Q: What does transition-state theory on optB88-vdW//r²SCAN+rVV10 (no better than guessing on published processes) give for the initial uptake of bis(N,N'-diisopropylacetamidinato)manganese with no inhibitor on bare Cu(111) versus methylated amorphous SiO2 (a model of SiOCH), with 2.8 Si-CH3 and 1.4 OH per nm² (precursor at 10 Pa) (remark: r2SCAN+rVV10 missed its lab check on sticking probabilities; first steps on ideal surfaces, not a film's selectivity; one patch of a glass that a learned potential made; the slab may have a lower form; this approach missed its lab check on selectivity; uptake on Cu(111) may be too high; uptake on SiOCH may be too high)?
A: The log10 of the Cu(111)/SiOCH uptake rate ratio at 150 °C is 0.0, the log10 of the Cu(111)/SiOCH uptake rate ratio at 250 °C is 0.0 and the log10 of the Cu(111)/SiOCH uptake rate ratio at 350 °C is 0.0.